Computed values

Formula	Space group	Case	Functional	Nearest O–Si separation [Å]	Distance of the oxygen atom from its nominal lattice position [Å]
nickel monosilicide	Pnma, #62	Ge-O pair (Ge on Si's site and O off-centre on a vacant Ni site), MnP-type, 96-site supercell, pair separation 4.58 Å, lattice-site separation 4.04 Å, no common host neighbors, O coordinated by 3 Si	r2SCAN	1.74	1.15